AgBa (Pnma, no. 62); r²SCAN; highest phonon frequency 97 cm-1; mean phonon frequency 66 cm-1; Debye temperature of the mean phonon frequency 127 K; widest phonon gap 0 cm-1; zero point energy 12.3 meV/atom; isochoric specific heat at 298 K 0.202 J/(g K)
rhombohedral copper scandium oxide; r²SCAN; mean linear thermal expansion (1000 K) 5.8 ppm/K; mean linear thermal expansion (1300 K) 5.9 ppm/K
GdLiO2 (Pnma, no. 62), at a temperature of 300 K; r²SCAN; median free path (heat carriers) 39 nm; median speed (heat carriers) 2.8 km/s; median lifetime (heat carriers) 12 ps
Sr3Y2O6 (I4/mmm), holes; r2SCAN + spin-orbit coupling; Seebeck coefficient at 300 K (doping 1e+18 per cm³) 573 μV/K; Seebeck coefficient at 300 K (doping 1e+19 per cm³) 374 μV/K; Seebeck coefficient at 300 K (doping 1e+20 per cm³) 179 μV/K; Seebeck coefficient at 300 K (doping 1e+21 per cm³) 67 μV/K
InGeTe3 (P-31m, no. 162), at a temperature of 600 K; r2SCAN+rVV10; lattice thermal conductivity 0.89 W/(m K); isotopically pure lattice thermal conductivity 0.90 W/(m K); lattice thermal conductivity in 100 nm grains 0.72 W/(m K); lattice thermal diffusivity 0.69 mm²/s; isochoric heat capacity 1.29 MJ/(m³ K); heat capacity weighted anharmonic linewidth percent of frequency 6.3
In2S3 (P61); r2SCAN+rVV10 and r2SCAN (remark: signs depend on the cell's orientation); piezoelectric stress coefficient (e14) -0.02 C/m²; piezoelectric stress coefficient (e15) -0.04 C/m²; piezoelectric stress coefficient (e31) 0.04 C/m²; piezoelectric stress coefficient (e33) 0.37 C/m²
Gd7YO12 (I212121); r²SCAN; mean phonon frequency (Gd) 143 cm-1; mean phonon frequency (Y) 198 cm-1; mean phonon frequency (O) 385 cm-1
Al2MgGeN4 (I-42m, no. 121); r²SCAN; strongest infrared line 647 cm-1; strongest infrared line's intensity 4241 km/mol; total infrared intensity 7636 km/mol; highest polar longitudinal frequency 856 cm-1
Sr2LuNbO6 (P21/c); r²SCAN; highest polar longitudinal frequency 712 cm-1
AlScSe3 (Pnma, no. 62), at a temperature of 300 K; r2SCAN+rVV10; lattice thermal conductivity within one 100 nm grain (a) 1.8 W/(m K); lattice thermal conductivity within one 100 nm grain (b) 8.7 W/(m K); lattice thermal conductivity within one 100 nm grain (c) 1.8 W/(m K)
AuNa2As (Cmcm, no. 63), hole carriers; r2SCAN + spin-orbit coupling (remark: The undoped crystal's own electrons and holes change the coefficient by 10 μV/K or more up to 10¹⁹ per cm³ at 600 K and up to 10¹⁹ at 900 K, and the second set's often at heavier doping and lower temperature too. Those values, of which some even have their sign reversed, hang on the gap, and on giving electrons and holes the same relaxation time. r2SCAN usually makes a gap too narrow. HSE06 gives these bands a gap of 0.69 eV); highest power factor over relaxation time (300 K) 23 ×10¹⁰ W/(m K² s); highest power factor over relaxation time (600 K) 40 ×10¹⁰ W/(m K² s); highest power factor over relaxation time (900 K) 54 ×10¹⁰ W/(m K² s)
La2RhCuAs2O2 (P-4m2), at 300 K; r²SCAN (remark: metallic, and in good metals electrons carry most of the heat; the lattice part leaves out scattering by electrons, so may be too high); lattice thermal conductivity (a) 3.1 W/(m K); lattice thermal conductivity (b) 3.1 W/(m K); lattice thermal conductivity (c) 0.68 W/(m K)
silicon(IV) oxide (C2221, no. 20); r²SCAN; energy of formation -3.01 eV/atom; vs lab value: SiO2 (amorphous): formation enthalpy -903.49 kJ/mol, or -3.1213 eV/atom (298.15 K)
NiGaB2O6 (P-1, no. 2), at a temperature of 300 K; r2SCAN+U; frequency below which heat is carried in 100 nm grains (50%) 137 cm-1; frequency below which heat is carried in 100 nm grains (90%) 316 cm-1
Mo2WSe4S2 (P3m1, no. 156); HSE06 + spin-orbit coupling; undoped Seebeck coefficient with scattering by density of states (600 K) -763 μV/K; undoped Seebeck coefficient with scattering by density of states (900 K) -567 μV/K
Co4SrO8 (C2/m, no. 12), at a temperature of 300 K; r2SCAN+U; cubic forces at classical thermal displacements percent of harmonic 13; four phonon percent of heat carrying phonons scattering 4; tunnelling percent of conductivity 2